Task: estimate the r2SCAN result for MnFe3PtB4 (001) (space group P42mc).
Answer: surface energy 2.21 J/m2

Q: What does r2SCAN give for InVO4 (101) (space group I41/amd)?
A: The surface energy is 0.75 J/m2.

Q: What does r2SCAN give for the (001) surface of NaLiLu2(NO3)8 (space group P1)?
A: The surface energy is 0.14 J/m2.

Task: estimate the r2SCAN+U result for SrCu2Ni2F12 (100) (space group Pn-3) (remark: may be polar).
Answer: surface energy 0.67 J/m2

Q: What does r2SCAN give for the (313) surface of Mn4Ir3Al4 (space group P4/mmm)?
A: The surface energy is 1.91 J/m2.

Task: estimate the r2SCAN result for GaAlS3 (201) (space group Cc).
Answer: surface energy 0.42 J/m2

Q: What does r2SCAN give for NbFe2C2 (001) (space group P-3m1)?
A: The surface energy is 1.70 J/m2.

Task: estimate the r2SCAN+rVV10 result for HgI2 (01-12) (space group P-3m1) (remark: perhaps lowered by a distortion).
Answer: surface energy 0.17 J/m2

Task: estimate the r2SCAN result for the (110) surface of Hf4Zr3GeO16 (space group I-4m2).
Answer: surface energy 1.60 J/m2

Task: estimate the r2SCAN result for the (100) surface of Ru5PdGa6 (space group Immm).
Answer: surface energy 1.82 J/m2

Q: What does r2SCAN give for ordered K0.5Li1.5S (01-11) (space group P-3m1)?
A: The surface energy is 0.37 J/m2.

Q: What does PBEsol give for YFe (001) (space group Pnma) (spin-unpolarized)?
A: The surface energy is 1.57 J/m2.

Task: estimate the r2SCAN result for BaSb2Te4 (100) (space group Pnma).
Answer: surface energy 0.27 J/m2

Task: estimate the r2SCAN result for FeNi2Ge3 (010) (space group Pnma).
Answer: surface energy 1.55 J/m2

Q: What does r2SCAN+rVV10 give for the (102) surface of PBr5 (space group P4/nmm) (remark: perhaps lowered by a distortion)?
A: The surface energy is 0.13 J/m2.

Task: estimate the r2SCAN+rVV10 result for LiOH·H2O (10-1) (space group C2/m).
Answer: surface energy 0.44 J/m2